DFT results

Sr3Li4Ge2N6 (C2/m, No. 12), C atom occupying a N lattice site (C_N) (5-fold site), 1/18 substitution by HSE06 -> calculated largest eigenvalue gap in the neighborhood of the Fermi level 1.661 eV, calculated E_gap (HOMO-LUMO) 1.538 eV, M_tot per cell 1 Bohr magnetons, largest local magnetic moment (spin contribution) 0.470 Bohr magnetons
LiO8 (P-1, No. 2), Ca atom occupying a Li lattice site (Ca_Li), 1/4 substitution by TM (remark: doubtful: it includes the strain energy of another functional's geometry) -> ΔE_sub -2.13 eV
ordered SnSi2.5Ge0.5C3 (R3m, No. 160), B atom occupying a C lattice site (B_C) (site 4 of 6), 1/18 substitution by HSEsol -> electronic DOS in a window of about ±0.4 eV centered on the Fermi energy 0.042 states/eV per atom
SnIrSe (P21/c, No. 14), As atom occupying a Sn lattice site (As_Sn), 1/12 substitution by HSE06 (remark: doubtful: it includes the strain energy of another functional's geometry) -> ΔE_sub 0.79 eV
CdTlF2Br (P4mm, No. 99), ultrathin sheet, 1 layer thick by HSE12s (remark: doubtful) -> electron affinity (EA) 1.74 eV
enargite-type Cu3PS4, Si atom occupying a P lattice site (Si_P), 1/8 substitution by r2SCAN -> calculated largest eigenvalue gap in the neighborhood of the Fermi level 1.379 eV, calculated E_gap (HOMO-LUMO) 0.000 eV
Cs4Cu2SbBi (Amm2, No. 38), neutral antisite Sb on the Bi sublattice (Sb_Bi), relative to the pure elements, supercell of 32 atoms by r2SCAN+D3(BJ) -> formation enthalpy -0.37 eV
A15 Nb3Pt (Pm-3n), V substituting for Pt, 1 in 8 by r2SCAN -> ΔE_sub 1.09 eV